First-principles data

| Formula | Space group | System | Functional | Remark | Result |
|---|---|---|---|---|---|
| amorphous InGaZnO4 | - | 11 O atoms (those within 4 Å of the defect) at an O vacancy holding one H (charge +1; as H on metal; the missing O was bonded to 3 In and 1 Ga; nearest metals In at 2.1 Å, In at 2.2 Å, Ga at 2.3 Å, In at 2.3 Å and Ga at 3.3 Å) | DFT (r2SCAN) | not checked against measurements; a learned potential made the glass; without the cell's charged background, about 0.2 eV higher per unit of positive charge | average initial-state O 1s core-level binding energy shift relative to the same atoms in the defect-free structure 0.11 eV |
| α-cristobalite SiO2(101) with 4.9 single Si-OH groups per nm² | - | reaction O-H* + PO(OMe)3 → O-PO(OMe)2* + MeOH (first ligand exchange), 1.63 nm² cell | RPBE//r2SCAN+rVV10 | r2SCAN+rVV10 missed its lab check on barriers | activation barrier from the adsorbed state 2.07 eV; transition state energy with respect to the isolated reactants 1.85 eV; Ea,rev (from adsorbed products) 1.76 eV |
| monoclinic HfO2 | P21/c | interstitial Rh, net spin 0 μB at charge +1 and 1 μB at charge 0 | r2SCAN + one-dimensional multiphonon theory with HSE06 coupling | one charge is never the lowest (negative U); the host also self-traps holes; such values missed their lab check badly, and real capture can be far faster | direct NMP hole capture cross section, 300 K, charge state 0 1.8e-24 cm² |
| HCO coadsorbed with EtCp on Ru(0001) (EtCp preadsorbed at 1.9 nm⁻²) | - | 1.59 nm² cell | rev-vdW-DF2 | this method missed its lab check on clean surfaces; an adsorbed state may be short-lived; the clean surface's cell may differ in width | change in adsorption energy relative to the clean surface (positive = weaker binding) 0.12 eV |
| SiCl(ads) on Mo(110) | - | - | rev-vdW-DF2 | some starts fell apart, so it may be short-lived | minimum adsorbate–surface Si–Mo distance 2.45 Å; adsorbate Si–Cl bond length 2.07 Å |
| diamond cubic Si | - | platinum at an interstitial site, with the pure elements as reservoirs | hybrid DFT (HSE06) | a lower state may be missing; a hybrid suits this metal reservoir poorly; not checked against measurements | formation energy for EF in the middle of the band gap 0.94 eV; defect charge state q (EF at midgap) 0.00 e; ΔEf(q = 0) with the Fermi energy at the VBM 0.94 eV |